Calculated properties

When a neutral In monovacancy (VIn) (site 3 of 4) in In11 La3 Pd1 (P4/mmm) (cell size N_atoms = 30) is calculated with DFT (r2SCAN), the mean outward shift of the defect site's first shell of neighbours is -0.025 Å and the largest shift of a host atom is 0.092 Å.
When a neutral Cd monovacancy (VCd) (site 1 of 3) in Cd5 Se5 Te1 Zn1 (P3) (cell size N_atoms = 36) is calculated with DFT (r2SCAN), the mean outward shift of the defect site's first shell of neighbours is -0.230 Å and the largest shift of a host atom is 0.336 Å.
When a neutral Se monovacancy (VSe) (site 6 of 10) in Nb4 Se10 W1 (Cm) (cell size N_atoms = 45) is calculated with r2SCAN+rVV10, the mean outward shift of the defect site's first shell of neighbours is 0.262 Å and the largest shift of a host atom is 0.587 Å.
When a neutral C monovacancy (VC) in Al4 C1 N2 O1 (I-42m) (cell size N_atoms = 40) is calculated with DFT (r2SCAN), the mean outward shift of the defect site's first shell of neighbours is -0.085 Å and the largest shift of a host atom is 0.140 Å.
When a neutral Sr vacancy (14-fold site) in Sr3Ga8 (P-1) (44-atom cell) is calculated with DFT (r2SCAN), the mean outward shift of the defect site's first shell of neighbours is -0.024 Å and the largest shift of a host atom is 0.084 Å.
When a neutral F vacancy (2-fold site) in FeBi2F8 (C2/m) (33-atom cell) is calculated with DFT (r2SCAN), the mean outward shift of the defect site's first shell of neighbours is -0.461 Å and the largest shift of a host atom is 0.610 Å.
We ran DFT (r2SCAN) on a neutral Ag antisite on the Ga site (AgGa) (site 1 of 3) in Ag2 Ga7 Sr3 (C2/m) (cell size N_atoms = 36) and found that its mean outward shift of the defect site's first shell of neighbours is -0.024 Å and its largest shift of a host atom is 0.058 Å.
We ran DFT (r2SCAN) on a neutral Pt monovacancy (VPt) in Al3 Cu1 Ni1 Pt1 (P3m1) (cell size N_atoms = 36) and found that its mean outward shift of the defect site's first shell of neighbours is -0.105 Å and its largest shift of a host atom is 0.136 Å.
When a neutral Mg vacancy (site 1 of 4) in Mg7NiO8 (P4/mmm) (32-atom cell) is calculated with DFT (r2SCAN), the mean outward shift of the defect site's first shell of neighbours is 0.110 Å and the largest shift of a host atom is 0.151 Å.
We ran DFT (r2SCAN) on a neutral P-on-Sb antisite (next to 3 Ga and 1 In) in In2Ga3P3Sb2 (Cm) (30-atom cell) and found that its mean outward shift of the defect site's first shell of neighbours is -0.202 Å and its largest shift of a host atom is 0.273 Å.
When a neutral Pd monovacancy (VPd) (5-fold site) in As1 Ba1 Ge1 Pd2 (I4/mmm) (cell size N_atoms = 30) is calculated with DFT (r2SCAN), the mean outward shift of the defect site's first shell of neighbours is -0.169 Å and the largest shift of a host atom is 0.249 Å.
We ran DFT (r2SCAN) on a neutral H monovacancy (VH) in As1 Ca2 H1 (Cmcm) (cell size N_atoms = 32) and found that its mean outward shift of the defect site's first shell of neighbours is 0.032 Å and its largest shift of a host atom is 0.062 Å.